compound  space group  case  method  remark  result  experimental value
monoclinic SrCaO$_4$  C2  -  HSE06+BSE  -  binding energy E$_{bind}$ of the lowest momentum-direct exciton 2.908 eV; first bright exciton energy E$_X$ 4.718 eV; n(589 nm) with excitonic effects 1.813  -
orthorhombic SiO$_2$  Ibam  under uniaxial strain of -3.6% in the [100] direction  HSE06+BSE  -  binding energy E$_{bind}$ of the lowest momentum-direct exciton 1.097 eV; n(589 nm) with excitonic effects 1.610  unstrained SiO2 (amorphous, fused silica glass): refractive index = 1.458 (at 589 nm); unstrained SiO2 (α-quartz, P3121): exciton binding energy = 0.6 eV (single crystal, approximate, absorption edge minus first exciton peak)
orthorhombic RbSc$_2$Cl$_7$  Cmmm  biaxial ε$_∥$ = +3%, (001) plane  G0W0+BSE  -  binding energy E$_{bind}$ of the lowest momentum-direct exciton 0.977 eV; n(589 nm) with excitonic effects 1.851  -
cubic Ba$_2$AlNbO$_6$  Fm$\bar{3}$m  P = 3 GPa  HSE06+BSE  -  binding energy E$_{bind}$ of the lowest momentum-direct exciton 0.775 eV; n(589 nm) with excitonic effects 2.263  -
HfThBr8  I-4m2  -  HSE06+BSE  doubtful  binding energy E$_{bind}$ of the lowest momentum-direct exciton 0.659 eV; n(589 nm) with excitonic effects 2.361  -
SrI2  R-3m  -  G0W0+BSE  -  binding energy E$_{bind}$ of the lowest momentum-direct exciton 0.787 eV; n(589 nm) with excitonic effects 1.903  SrI2 (Pbca): refractive index = 2.05 (at 435 nm, Eu-doped)
CaSc2O4  P21/m  -  HSE06+BSE  -  binding energy E$_{bind}$ of the lowest momentum-direct exciton 0.868 eV; n(589 nm) with excitonic effects 2.007  -
SrBi2Sc2O7  R32  -  HSE06+BSE  -  binding energy E$_{bind}$ of the lowest momentum-direct exciton 0.821 eV; first bright exciton energy E$_X$ 3.952 eV; n(589 nm) with excitonic effects 2.093  -
monoclinic SiGe$_3$O$_8$  C2  -  HSE06+BSE  -  binding energy E$_{bind}$ of the lowest momentum-direct exciton 1.054 eV; n(589 nm) with excitonic effects 1.711  -
orthorhombic GeGa$_2$O$_4$  Ama2  biaxial ε$_∥$ = -1%, (010) plane  HSE06+BSE  -  binding energy E$_{bind}$ of the lowest momentum-direct exciton 0.666 eV; first bright exciton energy E$_X$ 4.042 eV; n(589 nm) with excitonic effects 2.098  -
monoclinic LaYO$_3$  P2$_1$/m  -  HSE06+BSE  doubtful  binding energy E$_{bind}$ of the lowest momentum-direct exciton 0.651 eV; n(589 nm) with excitonic effects 2.085  -
beta-KrF$_2$  -  P = 1 GPa  HSE06+BSE  -  binding energy E$_{bind}$ of the lowest momentum-direct exciton 4.108 eV  -